Computed values

1. YNi3Cu2 [P6/mmm], +1.5% biaxial strain in the (0001) plane, other dimensions held: GGA-PBEsol average DOS within approximately ±0.2 eV of the Fermi level 0.716 states/eV per atom, E_strain 6.388 meV/atom, average in-plane stress (tensile positive) 4.867 GPa
2. Hf2GaB6 [P6/mmm, hexagonal]: GGA-PBEsol average DOS within approximately ±0.2 eV of the Fermi level 0.192 states/eV per atom
3. Au3Al2 [I4/mmm, tetragonal]: GGA-PBEsol average DOS within approximately ±0.2 eV of the Fermi level 0.259 states/eV per atom, polarization-averaged intraband plasma energy 6.628 eV, in-plane Drude plasma frequency 7.512 eV, ωp ∥ c 4.349 eV, product of resistivity and electron mean free path, averaged over directions 12.58 10⁻¹⁶ Ω m², resistivity–mean free path product in the basal plane 9.943 10⁻¹⁶ Ω m²
4. ZrPd2Au [I4/mmm, tetragonal], under 10 GPa: WC average DOS within approximately ±0.2 eV of the Fermi level 0.317 states/eV per atom, average electron speed at the Fermi level 6.005 10⁵ m/s
5. L12 CrNi3 [Pm-3m]: HSE (remark: doubtful: the cell isn't fully relaxed) average DOS within approximately ±0.2 eV of the Fermi level 0.392 states/eV per atom, spin polarization near EF 75.92 %, maximum site-projected spin moment 3.610 Bohr magnetons
6. CaCuMgSi2 [I-4m2, tetragonal]: HSE average DOS within approximately ±0.2 eV of the Fermi level 0.162 states/eV per atom, GH 49.33 GPa, Young's modulus (Voigt–Reuss–Hill average) 119.7 GPa, C11 120.1 GPa, C12 43.05 GPa, C13 36.61 GPa
7. CaCu3 [R-3m]: r²SCAN average DOS within approximately ±0.2 eV of the Fermi level 0.384 states/eV per atom, average electron speed at the Fermi level 7.437 10⁵ m/s, polarization-averaged intraband plasma energy 6.110 eV, in-plane Drude plasma frequency 6.987 eV, ωp ∥ c 3.792 eV, product of resistivity and electron mean free path, averaged over directions 11.28 10⁻¹⁶ Ω m²
8. CuTlTe2 [I-42d, tetragonal]: DFT-LDA average DOS within approximately ±0.2 eV of the Fermi level 0.111 states/eV per atom
9. Sc4RuCo [I422, tetragonal]: r²SCAN+rVV10 average DOS within approximately ±0.2 eV of the Fermi level 0.904 states/eV per atom
10. AuGeAs2 [C2/m], at 10 GPa: BLYP average DOS within approximately ±0.2 eV of the Fermi level 0.355 states/eV per atom, average electron speed at the Fermi level 9.208 10⁵ m/s
11. Y3As2Bi [P-3m1], -1.6% biaxial strain in the (0001) plane: OFR2 average DOS within approximately ±0.2 eV of the Fermi level 0.212 states/eV per atom, E_strain 5.609 meV/atom, average in-plane stress (tensile positive) -1.993 GPa
12. YRhPt [Imma, orthorhombic]: optB88-vdW average DOS within approximately ±0.2 eV of the Fermi level 0.842 states/eV per atom
13. Cu3Zn [I4/mmm, tetragonal]: vdW-DF-C09 average DOS within approximately ±0.2 eV of the Fermi level 0.280 states/eV per atom, average electron speed at the Fermi level 11.62 10⁵ m/s
14. TaRhPdAg [Pmmm, orthorhombic]: TPSS average DOS within approximately ±0.2 eV of the Fermi level 1.085 states/eV per atom, average electron speed at the Fermi level 2.722 10⁵ m/s
15. LaZnAl3 [I-4m2, tetragonal], using the LaZnGa3 cell parameters: GGA-PBEsol average DOS within approximately ±0.2 eV of the Fermi level 0.282 states/eV per atom, polarization-averaged intraband plasma energy 3.481 eV, in-plane Drude plasma frequency 3.721 eV, ωp ∥ c 2.944 eV, product of resistivity and electron mean free path, averaged over directions 25.27 10⁻¹⁶ Ω m², resistivity–mean free path product in the basal plane 23.04 10⁻¹⁶ Ω m²
16. RuTiAl [I4mm, tetragonal]: AM05 average DOS within approximately ±0.2 eV of the Fermi level 1.120 states/eV per atom, average electron speed at the Fermi level 1.774 10⁵ m/s, spin polarization near EF -2.94 %, maximum site-projected spin moment 0.333 Bohr magnetons
17. Ti2Sn [I4/mmm, tetragonal], shear strain of +2.4% between the [001] and [100] directions: rev-vdW-DF2 average DOS within approximately ±0.2 eV of the Fermi level 1.177 states/eV per atom, average electron speed at the Fermi level 1.940 10⁵ m/s, E_strain 2.871 meV/atom, shear stress 2.010 GPa
18. SrNi2Cu3 [P6/mmm]: WC (remark: doubtful) average DOS within approximately ±0.2 eV of the Fermi level 0.517 states/eV per atom
19. SrZrPd2 [P4/mmm, tetragonal]: GGA-PBEsol average DOS within approximately ±0.2 eV of the Fermi level 0.653 states/eV per atom, GH 32.77 GPa, Young's modulus (Voigt–Reuss–Hill average) 86.57 GPa, C11 134.3 GPa, C12 67.07 GPa, C13 47.17 GPa
20. LaCuSb2 [P4/nmm]: r²SCAN+SOC (remark: doubtful) average DOS within approximately ±0.2 eV of the Fermi level 0.280 states/eV per atom
21. Ga2AlPBi2 [I-4m2, tetragonal]: HSE average DOS within approximately ±0.2 eV of the Fermi level 0.008 states/eV per atom
22. WNbMo4 [P-3m1, trigonal]: DFT-LDA (remark: doubtful) average DOS within approximately ±0.2 eV of the Fermi level 0.529 states/eV per atom
23. Y2TeSe [R3m, rhombohedral], uniaxial strain ε = -1.5% along [11-20]: HSE12s average DOS within approximately ±0.2 eV of the Fermi level 0.121 states/eV per atom, E_strain 1.719 meV/atom, uniaxial stress (+ tensile, − compressive) -1.408 GPa
24. Ni2AuCd [P4/mmm, tetragonal], uniaxial strain ε = +1% along [100]: BEEF-vdW average DOS within approximately ±0.2 eV of the Fermi level 0.865 states/eV per atom, average electron speed at the Fermi level 3.015 10⁵ m/s, E_strain 0.077 meV/atom, uniaxial stress (+ tensile, − compressive) 0.524 GPa
25. SrCu2Ga [C2/m]: HISS average DOS within approximately ±0.2 eV of the Fermi level 0.378 states/eV per atom, average electron speed at the Fermi level 7.653 10⁵ m/s
26. MgZrCu [P4/nmm, tetragonal]: DFT-LDA average DOS within approximately ±0.2 eV of the Fermi level 0.484 states/eV per atom
27. NbRh2Cu [P4/mmm, tetragonal]: HSE average DOS within approximately ±0.2 eV of the Fermi level 0.171 states/eV per atom, average electron speed at the Fermi level 6.196 10⁵ m/s, GH 109.5 GPa, Young's modulus (Voigt–Reuss–Hill average) 285.4 GPa, C11 350.4 GPa, C12 156.6 GPa
28. ZnAl [R-3m, rhombohedral]: r²SCAN+D3(BJ)-ATM average DOS within approximately ±0.2 eV of the Fermi level 0.306 states/eV per atom
29. CaYPt2 [P4/mmm, tetragonal], +1.5% axial strain along [001] at fixed cross-section: r²SCAN average DOS within approximately ±0.2 eV of the Fermi level 0.428 states/eV per atom, E_strain 1.899 meV/atom, uniaxial stress (+ tensile, − compressive) 1.865 GPa
30. 1T-palladium diselenide [P-3m1, trigonal], under 5 GPa: GGA-PBEsol average DOS within approximately ±0.2 eV of the Fermi level 0.421 states/eV per atom
31. Mo2ReSSe5 [Cm, monoclinic], biaxially strained by -0.8% in the (001) plane: DFT-LDA average DOS within approximately ±0.2 eV of the Fermi level 0.490 states/eV per atom
32. InGa2N2As [P3m1, trigonal], under 15 GPa: vdW-DF-cx average DOS within approximately ±0.2 eV of the Fermi level 0.089 states/eV per atom